formula, space group, theory, remark, result
Ga4Al2Sb2PN3, Pm, PET-MAD-S 1.6 (machine-learned potential), doubtful: the cell and its end members may not have kept one structure, mixing enthalpy with respect to Pm Ga4Al2P3N3 and Pm Ga4Al2Sb3N3 100.8 meV/atom
CsRbAg2F6, I422, r2SCAN, -, density of states N(E) averaged over approximately E_F ± 0.4 eV 0.258 states/eV per atom; mixing enthalpy with respect to I4/mcm CsAgF3 and I4/mcm RbAgF3 2.390 meV/atom